First-principles data

Compound; Space group; Case; Functional; Remark; Result
surface-bound Ru(CH3C(CH)C(CH2)CH3)(CO)3 on ruthenium (10-15); -; -; rev-vdW-DF2; -; "shortest bond from adsorbate Ru to surface Ru 2.71 Å; minimum adsorbate–surface C–Ru distance 1.99 Å; minimum adsorbate–surface O–Ru distance 2.38 Å; maximum Ru–C bond distance in the adsorbate 2.31 Å; internal C-H bond length of the adsorbate 1.15 Å; longest intra-adsorbate C-C bond length 1.52 Å"
4H-carborundum; P63mc; N_C, 4H polytype, charge +1, on the C site with 4 Si at 1.88 to 1.90 Å, atom: Si with 3 C at 1.86 to 1.87 Å and 1 N at 1.91 Å, 1.9 Å from the defect; r²SCAN ΔSCF; "such values missed their lab check; the frozen core may make Si's shifts 10 to 20% too large"; "Si 2p core-level shift relative to the same site in the perfect crystal 1.10 eV; Si 2p core-level binding energy shift relative to the average over Si sites in the perfect crystal 1.08 eV; initial-state contribution to the Si 2p core-level shift relative to the same site in the perfect crystal 1.05 eV; final-state term of the Si 2p CLS (referenced to the equivalent site in the defect-free bulk) 0.05 eV"
CH4 adsorbed on amorphous SiO2 with 4.1 F per nm²; -; coverage 0.69 per nm², intact; r²SCAN+rVV10; "one small patch, and a learned potential made the glass; the surface is metastable, as it has a lower form"; "Bader charge on the adsorbate (net, positive for electron loss) 0.01 e; adsorbate-induced shift of the vacuum level -0.01 eV"
single Al adatom on 1L-MoS2; -; -; r²SCAN+rVV10; "this method missed its lab check on barriers; may depend on the cell and k-mesh"; lowest hopping diffusion barrier 0.202 eV
oxygen vacancy (V_O) close to the interface between amorphous ZrO2 and amorphous Al2O3; -; 5.7 Å into the amorphous ZrO2 from interface 1, site bonded to 3 Zr, EF at the VBM of amorphous ZrO2, vs. O2 molecules; HSE; "one site in one model; a lower structure may be missing; not checked against measurements"; formation energy, charge state +2 -2.80 eV
a-Al2O3 slab with 7.2 surface OH per nm²; -; reaction O-H* + SiPh(OMe)3 → O-SiPh(OMe)2* + MeOH (SiPh(OMe)3 = trimethoxy(phenyl)silane), 2.22 nm² surface unit cell; ωB97M-V//r²SCAN+rVV10; "r2SCAN+rVV10 missed its lab check on barriers; a higher saddle may lie on the way; a lower path may exist; an unconfirmed saddle; one patch of a glass that a learned potential made; the saddle may be that of another motion; the slab has a lower form"; "activation barrier from the adsorbed state 0.35 eV; saddle-point energy relative to the isolated reactants -1.44 eV"
M-phase (P21/c) HfO2 (101) film with 12 layers of metal ions and vacuum on both sides; -; zero adsorbate coverage; PBEsol on r²SCAN+rVV10 geometries; not checked against measurements; "surface energy per unit area (mean of both faces) 1.8 J m-2; E − E(bulk monoclinic P21/c) 374.9 meV per cation; abs. face-to-face vacuum-level offset 0.01 eV"
Mo(110)-(2×1) with 0.5 ML of O in threefold hollow sites; -; "O atom (bonded to H and O; donating an H bond to O) of intact adsorbed H2O2, adsorbate coverage of 0.89 per nm²"; PBEsol ΔSCF on r²SCAN+rVV10 geometries; at best metastable, as a reacted form is lower; BE(O 1s) relative to the Fermi edge with single-line experimental calibration 532.67 eV
W_3/Si(100)-(2×1) with each dimer capped by one OH and one H, all OH groups lying along one side of the row; -; lowest-energy structure found, surface reactions included; r²SCAN+rVV10; "this method missed its lab check; an atom lies within the surface; includes the cost of raising sunken adatoms to the surface; it reacts with the surface, and a lower structure may well be missing"; energy per atom to break the cluster up completely into isolated adatoms on the surface 1.18 eV
Si + H dissociation channel of the isolated SiH molecule; -; -; r²SCAN-D4//ωB97X-D3(BJ); not checked against measurements; bond strength (BDE, 0 K) 3.00 eV
an O vacancy holding one H in amorphous InGaZnO4 of low density (4.75 g/cm³); -; mean over 3 sites with 2 In + 1 Zn around the site, Fermi level at the conduction band minimum, against ½O2 and ½H2; HSE; "a learned potential made the glass; not checked against measurements; some of its traps are shallow in r2SCAN, and may ionise in a larger cell"; formation energy of the defect in the -1 charge state 3.26 eV
the aqueous cleavage of the Si-As bond of SiH2(OH)-AsH2 (a cluster model of arsenic-doped silicon) by HF2⁻; -; 3 further explicit waters, etchant at 1 mol/L, associative path; PBE0-D3(BJ)/SMD//B3LYP-D4; this method missed its lab check; "Gibbs free energy of the reactant complex relative to the separated reactants at 25 °C 19.4 kJ/mol; activation free energy from the separated reactants to the first transition state (Si–F bond formation) at 25 °C 47.3 kJ/mol; G_rel of the intermediate (adduct, 25 °C, separated reactants as reference) 35.4 kJ/mol; ΔG_TS2 (Si-As breaking + H transfer, T = 25 °C, relative to the free reactants) 36.0 kJ/mol; Gibbs free energy of the product complex relative to the separated reactants at 25 °C -55.5 kJ/mol"
clean W(110) + 7.1 Cl/nm²; -; recoil ejection of Cl from the surface, PKA: outermost Cl with 3 Cl–W bonds to the surface, direction: outward normal, cell: 0.85 nm², temperature: 0 K; r²SCAN molecular dynamics; "not checked against measurements; the fragment may still share charge with the slab where its flight was stopped"; estimated asymptotic outward kinetic energy of Cl for an initial recoil energy of 4.3 eV 0.15 eV
amorphous oxide with a metal composition of In:Ga:Zn = 5:1:3; -; "In atom (with a share of the trapped electrons; neighbours O at 2.26, 2.32, 2.47 and 2.51 Å; nearest metal Ga at 3.12 Å; 3.08 Å from the defect) at interstitial H (charge -1; as a hydroxyl; nearest metals Zn at 2.4 Å, In at 2.5 Å, In at 2.6 Å, In at 2.9 Å and In at 3.1 Å)"; r²SCAN ΔSCF; "not checked against measurements; a learned potential made the glass; it may ionize in a larger cell; metals trap two of the electrons, and in HSE06 such forms are almost never as stable as charge +1; includes a lasting rearrangement of the glass; without the cell's charged background, about 0.2 eV higher per unit of positive charge"; In 3d core-level binding energy shift relative to the In average in the defect-free film -0.45 eV
the reaction iPr-dad* → CH3CH(CH2)NCHCHNCH(CH3)CH3* + H* on Ni-terminated δ-Ni2Si(100) (axes b < a < c); -; iPr-dad: 1,4-diisopropyl-1,4-diazabutadiene; harmonic transition-state theory on optB88-vdW//rev-vdW-DF2; the same calculation in rev-vdW-DF2 missed its lab check on barriers; "log10 kf(200 °C) in s⁻¹ 1.2; log10 kf(300 °C) in s⁻¹ 3.1; log10 kf(400 °C) in s⁻¹ 4.5; log10 of the reverse rate constant in s⁻¹ at 300 °C, per site at unit coverages 8.4; base-10 logarithm of the reactive sticking coefficient at 300 °C 0.0"
Al replacing Ga, plus added F, near the interface of an amorphous Al2O3 layer on amorphous InGaZnO4; -; depth in a-InGaZnO4 = 2.2 Å, relative to interface 1; HISS; "one site in one model; shallow levels aren't counted"; "equilibrium charge state for EF = E_VBM of a-InGaZnO4 1 e; stable charge state with the Fermi level at the conduction band minimum of a-InGaZnO4 -1 e"